Calculated properties

Cu₂BiS₃ (Fdd2, orthorhombic) | r2SCAN meta-GGA | calculated E_gap: 0.0 eV
Au₂Ba₂SbAs (P6̄m2, hexagonal) | HSE06 hybrid DFT | calculated E_gap: 0.0 eV
La₃PN₅ (I4/mcm, tetragonal) | r2SCAN meta-GGA | calculated E_gap: 0.0 eV
NpScSrO₆ (P3̄1c, trigonal) | HSE06 hybrid DFT | calculated E_gap: 3.1 eV
Cu₂Bi₄LaSr₃O₁₂ (P1, triclinic) | HSE06 hybrid DFT | calculated E_gap: 0.0 eV
Cs2NaCrO4 (P21) | r2SCAN+U | calculated E_gap: 0.7 eV
ZrBa₃P₃ (Cmce, orthorhombic) | HSE06 hybrid DFT | calculated E_gap: 0.3 eV
RaLa2MnS5 (I4/mcm) | HSE06 hybrid DFT | calculated E_gap: 2.2 eV
GdCoH6 (R-3m) | HSE06 hybrid DFT | calculated E_gap: 2.6 eV
Cu2Si (C2/m) | r2SCAN meta-GGA | calculated E_gap: 0.0 eV
ScSeS (P2₁, monoclinic) | HSE06 hybrid DFT | calculated E_gap: 0.0 eV
Co₄Zr₂HfAs₄ (Pm, monoclinic) | HSE06 hybrid DFT | calculated E_gap: 0.0 eV
CdLiPS₄ (I4̄, tetragonal) | r2SCAN meta-GGA | calculated E_gap: 3.2 eV
La3PtTe2 (I4/mmm) | HSE06 hybrid DFT | calculated E_gap: 0.0 eV
Hg₂CuAgF₈ (P1̄, triclinic) | HSE06 hybrid DFT | calculated E_gap: 2.7 eV
Sn₄Ir₃RhCa₂ (P4̄m2, tetragonal) | HSE06 hybrid DFT | calculated E_gap: 0.0 eV
OsAg₃Cl₈ (C222, orthorhombic) | HSE06 hybrid DFT | calculated E_gap: 0.3 eV
Sr6V9O2S22 (P-1) | HSE06 hybrid DFT | calculated E_gap: 1.0 eV
CuEuSF (P4/nmm, tetragonal) | HSE06 hybrid DFT | calculated E_gap: 2.2 eV
TmNa₃Cl₆ (R3̄, rhombohedral) | r2SCAN+rVV10 (remark: 4f levels left out) | calculated E_gap: 6.2 eV
C13H13Cl4N2OSb (P-1) | r2SCAN+rVV10 | calculated E_gap: 2.6 eV
Ge₂TeSe (R3̄m, rhombohedral) | GW (G₀W₀@HSE06) | calculated E_gap: 0.6 eV
SnHfO₄ (I4₁/a, tetragonal) | HSE06 hybrid DFT | calculated E_gap: 4.9 eV
UCd₂F₈ (I4̄2m, tetragonal) | HSE06 hybrid DFT | calculated E_gap: 3.3 eV